{"formula": "Co7Ni2Cu", "sg": "P3m1", "xc": "PBEsol+SOC", "electronic density of states near the Fermi level (within about 0.4 eV) [states/eV per atom]": 0.978, "largest local magnetic moment (spin contribution) [μ_B]": 1.645, "largest orbital moment magnitude on any atom [μ_B]": 0.075}
{"formula": "monoclinic RuRh₂Pt₆", "sg": "No. 12", "case": "neutral Ru monovacancy, supercell size: 36 atoms, reference: pure elements", "xc": "r2SCAN meta-GGA", "energy of formation [eV]": 0.44}
{"formula": "orthorhombic CsRb₃Ge₂Cl₆Br₂", "sg": "No. 38", "xc": "DFT (PBEsol)", "enthalpy of mixing ΔH_mix from the I4mm end members Cs₂GeCl₃Br and Rb₂GeCl₃Br [meV atom⁻¹]": -0.125}
{"formula": "orthorhombic Ag₂SbBS₄", "sg": "No. 31", "case": "neutral S monovacancy (site 1 of 3), 32-atom simulation cell", "xc": "HSE06 hybrid DFT", "theoretical width of the largest electronic gap close to EF [eV]": 1.397, "theoretical energy gap between occupied and unoccupied states [eV]": 1.397}
{"formula": "monoclinic TiAl₆", "sg": "No. 12", "case": "(100) surface plane, film 9.5 angstroms in thickness", "xc": "TM", "electron work function [eV]": 3.94}
{"formula": "monoclinic TaPt₂Se₅Te", "sg": "No. 8", "case": "S-for-Te substitution, sublattice concentration 1/6", "xc": "rVV10", "ΔE_sub [eV]": -0.93}
{"formula": "tetragonal NbRu₃Ge₂", "sg": "No. 123", "case": "neutral Ge monovacancy, 24-atom simulation cell", "xc": "LAK", "electronic density of states near the Fermi level (within about 0.4 eV) [states/eV per atom]": 0.525}
{"formula": "SrCaNb2O6", "sg": "I-42m", "case": "Bi substituting for Ca, 1 in 4", "xc": "DFT (PBEsol)", "electronic density of states near the Fermi level (within about 0.4 eV) [states/eV per atom]": 0.334}
{"formula": "rhombohedral Ba₂PtAl₂", "sg": "No. 166", "case": "(11-20) surface plane, film 8.6 angstroms in thickness", "xc": "DFT-LDA", "electron work function [eV]": 1.95}
{"formula": "orthorhombic AgNO₃", "sg": "No. 18", "case": "(001) surface plane, film 5.1 angstroms in thickness", "xc": "r2SCAN+SOC", "IP [eV]": 7.08}
{"formula": "monoclinic Mn₃Co₂", "sg": "No. 15", "case": "(001) surface plane, film 11.7 angstroms in thickness", "xc": "DFT-LDA", "remark": "doubtful: it includes the strain energy of another functional's geometry", "surface energy γ [J/m2]": 4.69}
{"formula": "tetragonal Ga₂AlNP₂", "sg": "No. 119", "case": "(100) surface plane, film 7.3 angstroms in thickness", "xc": "HISS", "theoretical Eg^dir [eV]": 1.988}
{"formula": "Tl2PbZrS4", "sg": "C2/c", "case": "neutral H interstitial, 32-atom cell, from the pure elements", "xc": "PET-OMat-S (machine-learned potential)", "energy of formation [eV]": 0.89}
{"formula": "hexagonal TeAsCl", "sg": "No. 186", "xc": "PET-OMat-S+D3(BJ) (machine-learned potential)", "average volume per atom [Å³ per atom]": 26.4}
{"formula": "hexagonal Hf₅Si₃", "sg": "No. 193", "case": "Rh-for-Hf substitution (15-fold site), sublattice concentration 1/20", "xc": "mBEEF", "remark": "doubtful: it includes the strain energy of another functional's geometry", "ΔE_sub [eV]": 0.94}
{"formula": "Cd5STe4", "sg": "I4/m", "xc": "r2SCAN meta-GGA", "formation energy per atom [eV/atom]": -0.44}
{"formula": "Co2AlSi2", "sg": "P-3m1", "case": "Sn substituting for Al, 1 in 9", "xc": "MS-B86bl", "remark": "doubtful: it includes the strain energy of another functional's geometry", "ΔE_sub [eV]": 1.95}
{"formula": "ZrTaAlC", "sg": "P63mc", "case": "(10-10) surface, 13.7 Å film", "xc": "HSE12s", "theoretical band gap [eV]": 0.00}
{"formula": "Sc2ZnN", "sg": "Cmcm", "case": "(001) surface, 4.4 Å film", "xc": "r2SCAN meta-GGA", "electron work function [eV]": 2.96}
{"formula": "hexagonal Ag₃CuIn₃", "sg": "No. 194", "xc": "PET-OMAD-S (machine-learned potential)", "remark": "without LO-TO splitting", "highest phonon wavenumber at q = 0 (without LO–TO splitting) [1/cm]": 187}
{"formula": "monoclinic Pd₄AgSn", "sg": "No. 12", "case": "(100) surface plane, film 8.4 angstroms in thickness", "xc": "r2SCAN meta-GGA", "average distance from each atom to its closest neighbor [Å]": 2.737, "film thickness (nucleus to nucleus) [Å]": 6.882, "minimum interatomic distance [Å]": 2.725}
{"formula": "hexagonal LaRh₂Zn₃", "sg": "No. 191", "case": "Pt-for-Rh substitution, sublattice concentration 1/12", "xc": "r2SCAN meta-GGA", "electronic density of states near the Fermi level (within about 0.4 eV) [states/eV per atom]": 0.483}
{"formula": "inverse Heusler Mn2CoGe", "sg": "F-43m", "case": "Pt substituting for Co, 1 in 8", "xc": "DFT (PBEsol)", "remark": "doubtful", "lattice constant a [Å]": 5.683, "average bond length at the dopant site (8 nearest neighbors) [Å]": 2.557, "ΔV_atom/V_atom [%]": 1.905}
{"formula": "Bi₂Sb₄SeTe₈", "case": "neutral Te-on-Bi antisite defect (next to 2 Se and 4 Te) in a sheet, supercell size: 30 atoms, reference: pure elements", "xc": "SG4", "remark": "doubtful: it includes the strain energy of another functional's geometry", "energy of formation [eV]": 1.35}